DFT results

Ga4TeSeS2 (space group P3m1) by DFT-LDA -> calculated gap between filled and empty levels 0.054 eV
trigonal AlGaBAs3 (space group #156), neutral missing gallium atom, periodic cell with 24 atoms by HSEsol (remark: doubtful: the moment doesn't fit the electron count, so bands are partly filled on this k-mesh) -> calculated gap between filled and empty levels 0.000 eV, net spin moment of the cell 1.499 μB, largest spin moment on one atom 0.357 μB
trigonal ordered Ge0.25Si0.75 (space group #156), magnesium dopant on a silicon site (site 5 of 9), site fraction 1/27 by r2SCAN meta-GGA (remark: doubtful: the moment doesn't fit the electron count, so bands are partly filled on this k-mesh) -> calculated gap between filled and empty levels 0.000 eV
trigonal WSnS3Se (space group #156), bismuth dopant on a selenium site, biaxial ε∥ = -1% on (0001), doping level 1/4 by DFT-LDA -> calculated gap between filled and empty levels 0.000 eV
monoclinic ordered InSe0.5S0.5 (space group #6), arsenic dopant on a sulfur site (site 2 of 2), site fraction 1/8 by DFT-LDA -> calculated gap between filled and empty levels 0.000 eV
trigonal GaIn5P5Sb (space group #156) by DFT (PBE) -> calculated gap between filled and empty levels 0.000 eV
trigonal ordered Sn0.25Ge0.375Si0.375 (space group #156), arsenic dopant on a silicon site (next to 1 Ge and 3 Si), 16.7% As-doped by PBE+D3(BJ) -> calculated gap between filled and empty levels 0.000 eV
monoclinic SnGeSi10 (space group #8), aluminum dopant on a silicon site (site 1 of 10), site fraction 1/30 by GFN1-xTB (tight binding) -> calculated gap between filled and empty levels 0.000 eV